First-principles data

compound; symmetry; case; theory; remark; result; experiment
monoclinic Nb2W2Se7Te; Cm; -; GFN1-xTB (tight binding); -; density of electronic states g(E) within roughly 0.4 eV on either side of the Fermi level 0.551 states/eV per atom; -
trigonal Si2CGe; P3m1; +3% biaxial strain in the (0001) plane, other dimensions held; PBEsol; -; density of electronic states g(E) within roughly 0.4 eV on either side of the Fermi level 0.164 states/eV per atom; -
CSi3; Cm; -; r²SCAN; -; density of electronic states g(E) within roughly 0.4 eV on either side of the Fermi level 0.214 states/eV per atom; -
tetragonal CuMnSb; I-4m2; -; r²SCAN; doubtful: the average over energy may be far from the value at the Fermi level itself, and can even change the other way; density of electronic states g(E) within roughly 0.4 eV on either side of the Fermi level 0.177 states/eV per atom; -
monoclinic Cd8Se7Te; C2/m; -; r²SCAN+rVV10; -; density of electronic states g(E) within roughly 0.4 eV on either side of the Fermi level 0.257 states/eV per atom; -
SnZnSe2; I4/mcm; -; RPBE; -; density of electronic states g(E) within roughly 0.4 eV on either side of the Fermi level 0.431 states/eV per atom; -
monoclinic Pd4SiGe3; P21/m; at 9 GPa; PBEsol; -; density of electronic states g(E) within roughly 0.4 eV on either side of the Fermi level 0.262 states/eV per atom; -
monoclinic Fe3Se4 (triiron tetraselenide); C2/m; no spin; r²SCAN+rVV10; -; density of electronic states g(E) within roughly 0.4 eV on either side of the Fermi level 0.773 states/eV per atom; -
rhombohedral Co2OS; R-3m; spins alternating (0001) planes; PBEsol; doubtful; density of electronic states g(E) within roughly 0.4 eV on either side of the Fermi level 1.218 states/eV per atom; -
hexagonal W6CdSiSe6; P-6; -; GFN1-xTB (tight binding); -; density of electronic states g(E) within roughly 0.4 eV on either side of the Fermi level 0.115 states/eV per atom; -
MnFe6Co; I4/mmm; -; LDA; -; "density of electronic states g(E) within roughly 0.4 eV on either side of the Fermi level 0.952 states/eV per atom; spin polarisation of the electronic states near the Fermi level 21.83 %; largest local spin magnetic moment μ_spin 2.365 μB"; -
Ge5C7; Cm; -2.25% biaxial strain in the (010) plane; LDA; -; density of electronic states g(E) within roughly 0.4 eV on either side of the Fermi level 0.132 states/eV per atom; -
AuAlSb4O12; P2/m; +0.8% biaxial strain in the (010) plane; PBE; doubtful; density of electronic states g(E) within roughly 0.4 eV on either side of the Fermi level 0.102 states/eV per atom; -
monoclinic Ge4S6TeSe; Pm; -; r²SCAN+rVV10; -; density of electronic states g(E) within roughly 0.4 eV on either side of the Fermi level 0.175 states/eV per atom; -
monoclinic Ni3Sb2PCl; C2; -3% uniaxial strain along [001]; r²SCAN+rVV10+SOC; -; density of electronic states g(E) within roughly 0.4 eV on either side of the Fermi level 0.479 states/eV per atom; -
monoclinic Sn5CuO6; Pm; -; LDA; -; density of electronic states g(E) within roughly 0.4 eV on either side of the Fermi level 0.182 states/eV per atom; -
monoclinic Zr2CN; C2/m; -; PBE; -; "density of electronic states g(E) within roughly 0.4 eV on either side of the Fermi level 0.264 states/eV per atom; relative energy vs. C2/m ordering 0.578 meV atom⁻¹"; -
monoclinic Cu3CdGe4O8; Pm; -; PBEsol; -; density of electronic states g(E) within roughly 0.4 eV on either side of the Fermi level 0.474 states/eV per atom; -
hexagonal Ir11Ni; P-6m2; -1.2% uniaxial strain along [1-100]; r²SCAN+SOC; -; density of electronic states g(E) within roughly 0.4 eV on either side of the Fermi level 1.224 states/eV per atom; -
RbRu4O8; I4/m; -; PBE; -; density of electronic states g(E) within roughly 0.4 eV on either side of the Fermi level 0.630 states/eV per atom; -
cubic Ni2CuSn; Pm-3m; -; PBE; -; "density of electronic states g(E) within roughly 0.4 eV on either side of the Fermi level 0.609 states/eV per atom; relative energy vs. Fm-3m ordering 106.6 meV atom⁻¹"; -
tetragonal Ta5Ge3; I4/mcm; +1.5% biaxial strain in the (001) plane; AM05; -; density of electronic states g(E) within roughly 0.4 eV on either side of the Fermi level 0.401 states/eV per atom; -
trigonal PbIn4Te7; P-3m1; on the lattice of PbBi4Te7; LDA; -; density of electronic states g(E) within roughly 0.4 eV on either side of the Fermi level 0.340 states/eV per atom; -
CrS2; Fd-3m; no spin; LDA; -; density of electronic states g(E) within roughly 0.4 eV on either side of the Fermi level 0.942 states/eV per atom; -
Al2NAs; P3m1; on the lattice of Al2NP; PBE+D3(BJ); -; density of electronic states g(E) within roughly 0.4 eV on either side of the Fermi level 0.253 states/eV per atom; -
cubic NiSe2 (nickel diselenide); Pa-3; -1.5% biaxial strain in the (111) plane; LDA; -; density of electronic states g(E) within roughly 0.4 eV on either side of the Fermi level 0.586 states/eV per atom; -
monoclinic Ta2NbCN2; Cm; Cm order with 44% unlike pairs; r²SCAN; -; density of electronic states g(E) within roughly 0.4 eV on either side of the Fermi level 0.206 states/eV per atom; -
trigonal GaB5N5As; P3m1; -; LDA; -; density of electronic states g(E) within roughly 0.4 eV on either side of the Fermi level 0.281 states/eV per atom; -
Hf3TiSi8; C222; +3% biaxial strain in the (001) plane, other dimensions held; PBE; -; "density of electronic states g(E) within roughly 0.4 eV on either side of the Fermi level 0.361 states/eV per atom; strain energy 29.49 meV atom⁻¹; direction-averaged in-plane stress σ_ip (positive for tension) 9.354 GPa"; -
tetragonal Mo3P (trimolybdenum phosphide); I-42m; +0.8% uniaxial strain along [100]; BLYP; -; density of electronic states g(E) within roughly 0.4 eV on either side of the Fermi level 0.707 states/eV per atom; -
B2 MnHg; -; -; LDA; -; "density of electronic states g(E) within roughly 0.4 eV on either side of the Fermi level 0.662 states/eV per atom; largest local spin magnetic moment μ_spin 3.574 μB"; ordered moment 3.9 μB (for Mn, neutron diffraction)
B2 MgY; -; started as CsCl type; r²SCAN; -; "density of electronic states g(E) within roughly 0.4 eV on either side of the Fermi level 0.976 states/eV per atom; VRH shear modulus G 26.79 GPa; aggregate Young's modulus Y (VRH) 66.74 GPa; c11 59.89 GPa; c12 35.67 GPa; c44 45.23 GPa"; shear modulus 26.8 GPa (Voigt average from measured stiffnesses), C11 53.3 GPa, C12 36.4 GPa, C44 39 GPa